When rhombohedral ordered MoS$_{0.5}$Se$_{0.5}$Te (space group R3m, rhombohedral) ((0001) in-plane biaxial strain of +2.4%, no out-of-plane cell relaxation) is calculated with revPBE0, the calculated band gap E$_g$ is 1.29 eV.
When monoclinic ordered Cd$_2$PbSe$_{1.5}$S$_{0.5}$Te (space group C2, monoclinic) is calculated with optPBE-vdW, the calculated band gap E$_g$ is 0.94 eV.
When h-boron nitride (space group P6$_3$/mmc, hexagonal) is calculated with DFT-HSE06, the calculated band gap E$_g$ is 5.49 eV. As measured, BN (P63/mmc) has a band gap of 5.97 eV (hexagonal, single crystal).
When NbMnTe4 (space group P2/m) is calculated with rVV10, the calculated band gap E$_g$ is 0.00 eV.
We ran DFT-HSE06 on rhombohedral ordered Ga$_{0.375}$Al$_{0.625}$As (space group R3m, rhombohedral) and found that its calculated band gap E$_g$ is 1.89 eV.
When orthorhombic GaHfZn (space group Imma, orthorhombic) is calculated with DFT (LDA), the calculated band gap E$_g$ is 0.00 eV.
We ran DFT-PBEsol on tetragonal Sc$_2$Se (space group I4/mmm, tetragonal) (cell parameters taken from Sc$_2$Te) and found that its calculated band gap E$_g$ is 0.00 eV.
When α-germanium monosulfide (+1.6% [001] uniaxial strain) is calculated with DFT-r2SCAN, the calculated band gap E$_g$ is 1.34 eV. In experiments on unstrained GeS (Pnma), the band gap is 1.6 eV.